DFT results

(010) YF3 surface, top Y atom (originally bonded to 8 F) carrying 1 TMEDA (TMEDA = tetramethylethylenediamine), 1.66 nm² surface cell; r2SCAN+rVV10; q_Bader(Y): 2.41 e; overall QTAIM (Bader) charge of the ligands: 0.12 e; outward displacement of the Y atom: 0.19 Å; shortest Y–surface bond length: 2.25 Å; number of surface bonds retained by the Y atom: 8
bare bixbyite Y2O3(111) surface, top Y atom (originally bonded to 5 O) carrying 1 tfac (the surface has 1 H on its O atoms; tfac = trifluoroacetylacetonate), 1.94 nm² surface cell; r2SCAN+rVV10 (remark: a state may be metastable); q_Bader(Y): 2.21 e; overall QTAIM (Bader) charge of the ligands: -0.92 e; outward displacement of the Y atom: 0.03 Å; shortest Y–surface bond length: 2.15 Å; number of surface bonds retained by the Y atom: 5